Q: What does a calculation of effective masses (r²SCAN on HSE06's structure, without spin-orbit coupling) give for InAlSeS2 in Cmc21?
A: The energy separation between the highest and second-highest valence bands at the VBM k-point is 0.30 eV.

Q: What does a calculation of effective masses (r²SCAN on HSE06's structure, without spin-orbit coupling) give for In₃AsP₂ in Cc?
A: The energy separation between the highest and second-highest valence bands at the VBM k-point is 0.01 eV.

Task: estimate the a calculation of effective masses (r²SCAN on HSE06's structure, without spin-orbit coupling) result for chromatite (CaCrO₄).
Answer: energy separation between the highest and second-highest valence bands at the VBM k-point 0.20 eV

Q: What does a calculation of effective masses (r²SCAN on HSE06's structure, without spin-orbit coupling) give for GaCl2 in Pnna?
A: The energy separation between the highest and second-highest valence bands at the VBM k-point is 0.07 eV.

Task: estimate the a calculation of effective masses (r²SCAN on HSE06's structure, without spin-orbit coupling) result for chalcopyrite MgSnP₂.
Answer: energy separation between the highest and second-highest valence bands at the VBM k-point 0.09 eV

Q: What does a calculation of effective masses (r²SCAN on HSE06's structure, without spin-orbit coupling) give for Sr3P2O2S6 in P-3m1?
A: The energy separation between the highest and second-highest valence bands at the VBM k-point is 0.41 eV.

Task: estimate the a calculation of effective masses (r²SCAN on HSE06's structure, without spin-orbit coupling) result for BiScO₄ in P2/c.
Answer: energy separation between the highest and second-highest valence bands at the VBM k-point 0.22 eV

Task: estimate the a calculation of effective masses (r²SCAN on HSE06's structure, without spin-orbit coupling) result for Sr₂Ca(PO₄)₂ in R3̄m.
Answer: energy separation between the highest and second-highest valence bands at the VBM k-point 0.00 eV

Q: What does r²SCAN+rVV10 give for Al₅As₃S₃ in Pmm2?
A: The energy separation between the highest and second-highest valence bands at the VBM k-point is 0.34 eV, the minimum splitting between the top two valence bands near the VBM is 0.24 eV and the energy separation between the VBM and the opposite-spin valence band edge is 0.00 eV.

Task: estimate the a calculation of effective masses (r²SCAN on HSE06+D3's structure, without spin-orbit coupling) result for γ′-GaSe in R-3m.
Answer: energy separation between the highest and second-highest valence bands at the VBM k-point 1.48 eV

Task: estimate the a calculation of effective masses (r²SCAN on HSE06+D3's structure, without spin-orbit coupling) result for Ga2Te5 in C2/m.
Answer: energy separation between the highest and second-highest valence bands at the VBM k-point 0.45 eV

Q: What does a calculation of effective masses (r²SCAN on HSE06's structure, without spin-orbit coupling) give for baddeleyite-type NbON in P2₁/c?
A: The energy separation between the highest and second-highest valence bands at the VBM k-point is 0.29 eV.

Q: What does r²SCAN+U+rVV10 give for K2TiHF7 in P21/m?
A: The energy separation between the highest and second-highest valence bands at the VBM k-point is 0.03 eV.

Q: What does a calculation of effective masses (r²SCAN on HSE06's structure, without spin-orbit coupling) give for InAlO₃ in P6₃/mmc?
A: The energy separation between the highest and second-highest valence bands at the VBM k-point is 0.52 eV.

Q: What does DFT (r2SCAN) give for Ruddlesden-Popper Ba2ZrO4 in I4/mmm?
A: The energy separation between the highest and second-highest valence bands at the VBM k-point is 0.53 eV, the minimum splitting between the top two valence bands near the VBM is 0.27 eV and the energy separation between the VBM and the opposite-spin valence band edge is 0.00 eV.

Q: What does a calculation of effective masses (r²SCAN on HSE06's structure, without spin-orbit coupling) give for GaAlP2 in P-4m2?
A: The energy separation between the highest and second-highest valence bands at the VBM k-point is 0.00 eV.

Task: estimate the a calculation of effective masses (r²SCAN on HSE06's structure, without spin-orbit coupling) result for CdZn3S4 in P-43m.
Answer: energy separation between the highest and second-highest valence bands at the VBM k-point 0.00 eV

Q: What does a calculation of effective masses (r²SCAN on HSE06+D3's structure, without spin-orbit coupling) give for SiSe₂ in I4̄2d?
A: The energy separation between the highest and second-highest valence bands at the VBM k-point is 0.36 eV.

Q: What does a calculation of effective masses (r²SCAN on HSE06's structure, without spin-orbit coupling) give for MgGa2SnN4 in I-42m?
A: The energy separation between the highest and second-highest valence bands at the VBM k-point is 0.00 eV.

Q: What does a calculation of effective masses (r²SCAN on HSE06's structure, without spin-orbit coupling) give for Cd8Se7S in F-43m?
A: The energy separation between the highest and second-highest valence bands at the VBM k-point is 0.00 eV.